{"compound": "vacancy–impurity pair (Al vacancy, O on the N site) at the 180° (21-30) domain wall in wurtzite-phase AlN", "system": "array of kinks spaced 2.5 cells apart on an IDB*, wall moves as the kinks move, defect of charge -2 with its members at (0.333, 0.667, 0) and (0.333, 0.667, -0.5) of the non-polar parent cell, wall area 82 Å²/defect", "method": "LDA on r²SCAN+rVV10 geometries", "remark": "not checked against measurements", "intrinsic domain-wall motion barrier (no defect) for the same wall area [eV]": 0.976}
{"compound": "bare Ir(111)", "system": "C atom (bonded to 3 H and Al, and to Ir of the surface) of intact adsorbed AlMe2Cl, coverage 0.98 per nm²", "method": "RPBE ΔSCF on r²SCAN+rVV10 geometries", "remark": "not checked against measurements; partly dissociated, with a bond stretched by over 18%", "C 1s core-level shift (CLS) referenced to C coordinated by 3 H and Al in the free AlMe2Cl molecule, aligned to the vacuum level by adding the adsorbate-free surface's work function [eV]": -0.89}
{"compound": "isolated Mg⁰–Au⁰ atom pair", "system": "lowest electronic state found, head-on collision, vs. center-of-mass energy", "method": "scalar-relativistic LDA", "remark": "not checked against measurements", "r_min at 1 eV [Å]": 1.810, "r_min at 3 eV [Å]": 1.711, "r_min at 10 eV [Å]": 1.523, "r_min at 30 eV [Å]": 1.297, "r_min at 100 eV [Å]": 1.031, "r_min at 300 eV [Å]": 0.787}
{"compound": "dissociation of gaseous Ba(OH) into Ba and OH", "method": "CCSD(T)//ωB97X-D3(BJ)", "remark": "not checked against measurements", "BDE(0 K) [eV]": 4.44}
{"compound": "lone Cu adatom on 1.5% biaxially compressed Mo(110)", "method": "r²SCAN+rVV10", "d(ad–Mo), shortest, most stable site [Å]": 2.51, "adatom height at the lowest-energy site, relative to the outermost atom of the clean surface [Å]": 1.93, "QTAIM (Bader) charge at the minimum-energy site [e]": -0.25, "magnitude of the adatom's Hirshfeld magnetic moment (spin only) at the lowest-energy site [Bohr magnetons]": 0.00}
{"compound": "low-density a-InGaZnO4 (ρ = 4.75 g/cm³)", "system": "O atom (bonded to 1 Ga and 2 Zn; 3.65 Å from the defect) at interstitial H (charge -1; as a hydroxyl; nearest metals Ga at 2.6 Å, In at 2.9 Å, In at 3.0 Å, Ga at 3.8 Å and Zn at 3.8 Å)", "method": "r²SCAN", "remark": "such values missed their lab check; a learned potential made the glass; metals trap two of the electrons, and in HSE06 such forms are almost never as stable as charge +1", "¹⁷O C_Q [MHz]": 4.69, "electric field gradient asymmetry parameter": 0.55}
{"compound": "isolated H⁰–La⁰ atom pair", "system": "lowest electronic state found, head-on collision, vs. center-of-mass energy", "method": "scalar-relativistic ωB97M-V", "remark": "not checked against measurements", "r_min at 1000 eV [Å]": 0.2164, "r_min at 3000 eV [Å]": 0.116}
{"compound": "isolated Ar⁰–Cs⁰ atom pair", "system": "most stable electronic state found", "method": "scalar-relativistic r²SCAN", "HOMO eigenvalue at an interatomic distance of 1.2 Å [eV]": -2.62, "HOMO eigenvalue at an interatomic distance of 1.3 Å [eV]": -2.57, "HOMO eigenvalue at an interatomic distance of 1.4 Å [eV]": -1.98, "HOMO eigenvalue at an interatomic distance of 1.5 Å [eV]": -2.36, "HOMO eigenvalue at an interatomic distance of 1.6 Å [eV]": -2.38, "HOMO eigenvalue at an interatomic distance of 1.8 Å [eV]": -2.30}